DFT results

amorphous multicomponent oxide with In, Ga and Zn cations in a mole ratio of 1:1:2, O atom (bonded to 1 In, 1 Ga and 1 Zn; 3.91 Å from the defect) at interstitial H (charge -1; as a hydroxyl; nearest metals Zn at 2.4 Å, Zn at 2.5 Å, Zn at 2.6 Å, In at 2.8 Å and Zn at 3.1 Å); LAK on r2SCAN geometries (remark: such values missed their lab check; a learned potential made the glass; it may ionize in a larger cell; metals trap two of the electrons, and in HSE06 such forms are almost never as stable as charge +1); ¹⁷O quadrupolar coupling constant C_Q 5.17 MHz
InGaZnO4 in a low-density amorphous state at 5.24 g/cm³, O atom (bonded to 1 Ga and 2 Zn; to 1 In, 1 Ga and 2 Zn without the defect; 2.40 Å from the defect) at an O vacancy (charge +2; the missing O was bonded to 2 Ga and 1 Zn; nearest metals Ga at 2.2 Å, Zn at 2.3 Å, Ga at 2.6 Å, Zn at 3.0 Å and Ga at 3.3 Å); HSE06 on r2SCAN geometries (remark: such values missed their lab check; a learned potential made the glass; the structure isn't a minimum in HSE06; includes a lasting rearrangement of the glass); ¹⁷O quadrupolar coupling constant C_Q 5.73 MHz